First-principles data

With DFT-LDA, we obtain for P21/c ZrO2 with 12.5% of the cations replaced by Sc and 12.5% by Ta (stress-free, one quasi-random Zr24Sc4Ta4O64 cell) (remark: not checked against measurements) a ΔE relative to the polar Pca2_1 phase of -42.4 meV per formula unit.
Calculations on a C atom (in C3H9Si; bonded to 3 H and Si; C-Si 1.87 Å) of the adsorbed product of the step SiMe3(NMe2) → SiMe3* + NMe2* on pristine rutile TiO2(110) (coverage 0.87 per nm²) with PBEsol ΔSCF on r2SCAN+rVV10 geometries (remark: its lab check passed, but had no case like this; the product may have lower forms) yield a C 1s BE (vs. E_vac of the adsorbate-free surface, one-point calibration to experiment) of 289.75 eV.
With transition-state theory on optB88-vdW//r2SCAN+rVV10, we obtain for the reaction O-H* + HfCpCl3 → O-Hf(C5H5)Cl2* + HCl (HfCpCl3 = trichloro(cyclopentadienyl)hafnium) on Cu2O(100) model of the Cu native oxide, with 5.6 bridging OH sites per nm² (1.43 nm² cell, gas at 10 Pa) (remark: r2SCAN+rVV10 missed its lab check on sticking probabilities; includes a rearrangement of the surface) an Arrhenius E_a of the reaction from the adsorbed state at 250 °C of 0.53 eV and a decadic logarithm of the rate coefficient in s⁻¹ for reaction out of the adsorbed state at 250 °C of 7.4.
With transition-state theory with Eckart tunneling on CCSD(T)//ωB97X-D3(BJ), we obtain for SiCl4 + HN(CH3)2 → SiCl3N(CH3)2 + HCl (gas-phase protonolysis) (remark: the same calculation in ωB97M-V missed its lab check on rates) a log10 of the high-pressure-limit rate constant (cm³ molecule⁻¹ s⁻¹) at 100 °C of -19.8, a log10 of the high-pressure-limit rate constant (cm³ molecule⁻¹ s⁻¹) at 200 °C of -18.7, a log10 of the high-pressure-limit rate constant (cm³ molecule⁻¹ s⁻¹) at 300 °C of -18.0 and a log10 of the high-pressure-limit rate constant (cm³ molecule⁻¹ s⁻¹) at 400 °C of -17.4.